α-quartz silica (space group P3221), substitutional F on the O site by r²SCAN → Bader charge on F for defect charge state q = +1 -0.90 e, Bader charge on F for defect charge state q = -1 -0.89 e
F replacing C in the Ti3AlC(001)/m-HfO2(001)/Ti3AlC(001) MIM stack, electrode side of interface 1, 2.1 Å from the interface, 6 Ti neighbours, 7.5×10¹³ /cm² by HSE (remark: one site in one model; run without spin) → Q_Bader(F) -0.94 e
tetragonal ordered Ge0.25Si0.75 (space group P-4m2), substitutional F on the Ge site, atomically ordered alloy by r²SCAN (remark: may be far off, from a poor partition) → Bader charge on F for defect charge state q = +1 -0.93 e, Bader charge on F for defect charge state q = 0 -0.93 e
α-germanium selenide (space group Pnma), F at an interstitial site by r2SCAN+rVV10 → Bader charge on F for defect charge state q = +1 -0.75 e, Bader charge on F for defect charge state q = -1 -0.77 e
F interstitial in an Ru(0001)/amorphous HfO2/Ru(0001) stack, 2.7 Å into the electrode, measured from interface 1, 10.5×10¹³/cm² by GGA-PBEsol (remark: one site in one model) → Q_Bader(F) -0.71 e
tetragonal rutile tin dioxide, F at an interstitial site by r²SCAN → Bader charge on F for defect charge state q = -1 -0.83 e
1T-HfS2 (space group P-3m1), interstitial F by r2SCAN+rVV10 → Bader charge on F for defect charge state q = +1 -0.77 e, Bader charge on F for defect charge state q = -1 -0.78 e
Ge4Se3S (space group P-1), F on S's site, an ordered alloy by r2SCAN+rVV10 → Bader charge on F for defect charge state q = +1 -0.77 e, Bader charge on F for defect charge state q = -1 -0.79 e